r²SCAN run on Gd2CuO4 [I4/mmm], -1.6% uniaxial strain along [100] finished: electronic density of states near the Fermi level (within about 0.2 eV) = 0.097 states/eV per atom, spin polarization P close to the Fermi level = -4.32 %, largest single-site spin moment (m_max) = 6.745 Bohr magnetons